With DFT-r2SCAN, we obtain for trigonal Pb5Ge4Si3 in P3m1 a mean atomic volume of 28.6 Å³/atom.

Calculations on tetragonal Hf4N3 in I4/mmm (on the lattice of Nb4N3) with DFT-PBEsol yield an electronic density of states near the Fermi level (within about 0.2 eV) of 0.431 states/eV per atom.

Calculations on orthorhombic Mo4AlPt3 in Amm2 with vdW-DF-cx yield an electronic density of states near the Fermi level (within about 0.2 eV) of 0.619 states/eV per atom.

Calculations on rhombohedral PbSi7C8 in R3m with DFT-r2SCAN yield a lowest zone-centre optic mode frequency (negative when imaginary) of 61.72 1/cm, a mean phonon thermal conductivity κ_ph at a temperature of 300 K of 131.6 W m⁻¹ K⁻¹, a phonon thermal conductivity perpendicular to the c-axis at 300 K of 182.2 W m⁻¹ K⁻¹, a κ_L along the c axis at 300 K of 30.47 W m⁻¹ K⁻¹ and a κ_l,avg (300 K, no isotope scattering) of 144.2 W m⁻¹ K⁻¹.

With DFT-r2SCAN, we obtain for tetragonal ZnCdHg2Te4 in P-42m a hole eff. mass (directional harmonic avg.) of 0.089 m_0.

With PET-OMAD-S+D3(BJ) (machine-learned potential), we obtain for monoclinic SrBi2O4 in C2/m (+1.5% biaxial strain in the (100) plane, other dimensions held) (remark: without LO-TO splitting) a highest phonon wavenumber at q = 0 (without LO–TO splitting) of 650 1/cm.

With optPBE-vdW, we obtain for BeZnPb2P2As2 in P1 a mean atomic volume of 24.7 Å³/atom.

Calculations on orthorhombic La3ZnCd in Cmcm with DFT-PBEsol yield a heat of formation of -0.22 eV per atom.